DFT results

Ru segregated at the Σ9 (221)[1-10] symmetric tilt grain boundary in fcc Ir (solute on the Ir site 1.7 Å away from the interface plane, boundary area of 0.89 nm² per solute atom) was studied in r2SCAN (remark: this method missed its lab check), where its ΔE_seg (bulk Ir substitutional reference, negative = exothermic segregation) equals 0.11 eV.
Within r2SCAN, Pd at the Ir(111)/α-quartz SiO2(0001) coincidence interface with O-terminated SiO2 (1 solute per 0.83 nm², 13:4 surface unit cell match, twist angle 13.9°, SiO2 strain -0.4% and -0.4%) (remark: not checked against measurements; an idealized interface, with no sites tried inside the SiO2; the partner has distorted) is found to have a solute segregation energy to the lowest-energy site from a substitutional site in bulk Ir (negative if bound) of -0.92 eV.
W at the Ir(111)/3C-SiC(111) coincidence interface with Si-terminated SiC (1 solute per 0.77 nm², 4:3 surface unit cell match, twist angle 30°, SiC strain 1.9% and 1.9%) was studied in PBEsol (remark: not checked against measurements; an idealized interface, with no sites tried inside the SiC), where its solute segregation energy to the lowest-energy site from a substitutional site in bulk Ir (negative if bound) equals -0.07 eV.
Within r2SCAN, Co at the coincidence interface of Ir(111) with Ti(0001) (substituting on the most open Ir site, one solute atom per 1.02 nm², matched at 16:13 surface cells, rotated by 13.9°, Ti strained by 2.7% and 2.7%) (remark: not checked against measurements; an idealized interface, with no sites tried inside the Ti; the interface's composition is only metastable; a lower structure may exist) is found to have a ΔE_seg (bulk Ir substitutional reference, negative = exothermic segregation) of 0.39 eV.
Within PBEsol, Mg at the coincidence interface of Ir(111) with Ta-terminated WC-type TaN(0001) (one solute atom per 1.02 nm², matched at 16:13 surface cells, rotated by 13.9°, TaN strained by 2.7% and 2.7%) (remark: not checked against measurements; an idealized interface, with no sites tried inside the TaN) is found to have a solute segregation energy to the lowest-energy site from a substitutional site in bulk Ir (negative if bound) of -0.20 eV.
Within PBEsol, interfacial Ta in the Ir(111)/N-TiN(111) coincidence interface (N-terminated TiN) (1 solute per 1.02 nm², 16:13 surface unit cell match, twist angle 13.9°, TiN strain 0.8% and 0.8%) (remark: not checked against measurements; an idealized interface, with no sites tried inside the TiN) is found to have a solute segregation energy to the lowest-energy site from a substitutional site in bulk Ir (negative if bound) of -1.75 eV.
Within RPBE, aluminum at the coincidence-lattice interface between Ir(111) and the N-terminated (000-1) face of wurtzite-structure AlN (1 solute per 0.77 nm², 4:3 surface unit cell match, twist angle 30°, AlN strain 1% and 1%) (remark: not checked against measurements; an idealized interface, with no sites tried inside the AlN) is found to have a solute segregation energy to the lowest-energy site from a substitutional site in bulk Ir (negative if bound) of -0.68 eV.
W at the coincidence interface of Ir(111) with Al-terminated α-Al2O3(0001) (one solute atom per 0.77 nm², matched at 3:1 surface cells, rotated by 30°, Al2O3 strained by -1.1% and -1.1%) was studied in RPBE (remark: not checked against measurements; an idealized interface, with no sites tried inside the Al2O3; the cell's two interfaces act on each other across the thin layer), where its solute segregation energy to the lowest-energy site from a substitutional site in bulk Ir (negative if bound) equals -0.36 eV.